Zr at the Cu(111)/Al-terminated wurtzite AlN(0001) coincidence interface (one solute atom per 0.72 nm², matched at 13:9 surface cells, rotated by 13.9°, AlN strained by -2.2% and -2.2%) was studied in RPBE (remark: the same calculation in r2SCAN missed its lab check; an idealized interface, with no sites tried inside the AlN; the conductor would break within itself first), where its Rice-Wang change in the work of separation per solute atom (negative if embrittling) (solute on the Cu fracture surface) equals 0.43 eV.